DFT results

At the LDA level, the (11-20) surface of InBi in P63/mmc (4.3 Å film) (remark: doubtful: it includes the strain energy of another functional's geometry) shows a surface energy of 0.44 J/m².